Computed values

An H atom (of a hydroxyl; nearest O at 0.981 and 2.16 Å; its O has Ga at 1.97 Å (which has 4 O), In at 2.14 Å (5 O), Zn at 2.47 Å (4 O)) at interstitial H (charge +1; as a hydroxyl; nearest metals Ga at 2.4 Å, In at 2.7 Å, Zn at 2.9 Å, In at 2.9 Å and Zn at 3.2 Å) in amorphous InGaZnO4 of low density (4.75 g/cm³) was studied in LAK on r2SCAN geometries (remark: such values missed their lab check, which had only other elements; a learned potential made the glass), where its C_Q (e²qQ/h) of ²H equals 0.249 MHz and its quadrupolar asymmetry equals 0.09.